[DFT-HSE06] bixbyite In2O3, defect pair of a Si-for-In substitution and a Zn-for-In substitution, charge +1, spin 1/2, on the In site with 6 O at a mean 2.19 Å and the In site with 6 O at a mean 2.19 Å, about C1 symmetry, nucleus: In with 5 O at 2.09 to 2.19 Å, 4.31 Å from the atom with the most spin (remark: a lower, rearranged state exists): quadrupole coupling eQVzz/h of ¹¹⁵In = 284 MHz, field-gradient asymmetry η = 0.54, net spin on the atom (in its Voronoi cell) = -0.001 electrons, net s spin on the atom (in its PAW sphere) = -0.001 electrons, net p spin on the atom (in its PAW sphere) = -0.001 electrons